| Crystal | Symmetry | Method | Remark | Formation energy [eV/atom] |
|---|---|---|---|---|
| Ti6AlSnC2 | Fm-3m | HSE06 | doubtful: it includes the strain energy of another functional's geometry | -0.68 |
| NiPd3Te6 | R3m, #160 | LDA | doubtful: it includes the strain energy of another functional's geometry | -0.24 |
| V2Ta3W2C7 | R3m, #160 | r2SCAN | - | -0.39 |
| magnesium fluorotitanate | Fm-3m, #225 | HSE06 | doubtful: it includes the strain energy of another functional's geometry | -3.67 |